Calculated properties

According to r2SCAN+rVV10, the (2 1 3) surface of InLi3Sb2 in I-42d, no. 122 has a surface energy σ of 0.59 J m⁻².
According to r2SCAN+rVV10, Ag15InS16Se8Sn7Tc in P1, no. 1 has a ρ_calc of 5.30 g/cm³, an energy relative to competing phases of 105 meV/atom and an atomisation energy per atom of 3.43 eV per atom.
At the r2SCAN+U level, Fe11O32P8Ti in P-1, no. 2 (remark: the magnetic order is undecided) shows a max. atomic moment of 3.49 Bohr magnetons, a μ0M of 0.04 T and an energy of the lowest non-ferromagnetic order relative to the ferromagnetic state of -13 meV per magnetic atom.
According to r2SCAN meta-GGA, C3Si2Ta4 in P-3m1, no. 164 has a ρ_calc of 11.81 g/cm³, an energy relative to competing phases of 122 meV/atom, an atomisation energy per atom of 7.60 eV per atom and a N(EF) of 0.37 per eV per atom.
According to r2SCAN meta-GGA, Cd2Er in P6/mmm, no. 191 has a bulk modulus B of 65 GPa.
According to r2SCAN meta-GGA, Pt3GaSi5 in P-1 has a bulk modulus B of 166 GPa.
According to the study of doping limits (r2SCAN+rVV10, against HSE06's band edges), BS3W in R3m, no. 160 has a p-type Fermi level limit above Ev of -1.64 eV and an n-type doping limit below the conduction band minimum of -0.66 eV.
At the r2SCAN+rVV10 level, CaPbI4 in C2/m shows a theoretical E_gap of 3.06 eV.